Simulation summary

HSE03 gives 3R-tantalum carbosulfide a theoretical band-gap energy of 0.00 eV.
DFT (LDA) predicts that titanium aluminide (P6_3/mmc) has a theoretical band-gap energy of 0.00 eV. In experiments on TiAl (phase not stated), the band gap is 0 eV (metallic, no gap).
DFT-HSE06 predicts that MgInSc2Ni (Cmcm) has a theoretical band-gap energy of 0.00 eV.
DFT-r2SCAN predicts that Na2GeMoN4 (I-4) has a theoretical band-gap energy of 2.06 eV.
DFT-HSE06 gives Lu2PtAg (P4/mmm) a theoretical band-gap energy of 0.00 eV.
DFT-PBEsol gives Pb2LaNbO6 (I4/m) a theoretical band-gap energy of 1.51 eV.
DFT-HSE06 gives TiMoCu (P4/nmm) (+1.5% biaxial (100) strain at constant perpendicular cell length) a theoretical band-gap energy of 0.00 eV.
DFT-HSE06 predicts that TaNbRu3 (Cmcm) has a theoretical band-gap energy of 0.00 eV.